DFT results

Q: What does r2SCAN+rVV10 give for Si2H12B2N2 in P2_1/c, No. 14?
A: The average distance from the Si site to its 2 nearest neighbors is 1.488 angstrom.